Simulation summary

compound & space group & system & theory & result \\
\hline
CaIn & Pm-3m & -1% uniaxial strain along [111] & DFT (PBE) & near-Fermi-level density of states (DOS, window half-width ≈ 0.2 eV) 0.497 states/eV per atom; Fermi-surface average of v_F 8.763 10⁵ m/s; ΔE vs. the undeformed cell 0.735 meV/atom; uniaxial tensile stress (negative in compression) -0.800 GPa \\
trigonal ZrVS3Se & P3m1 & - & DFT (LDA) & largest on-site spin moment 1.032 μB \\
tetragonal Ba3ZrSn2O9 & P4/mmm & - & DFT (r2SCAN) & V/N 14.4 Å3/atom \\
pyrite-type CdS2 & Pa-3 & - & rSCAN & ΔE_f -0.49 eV per atom \\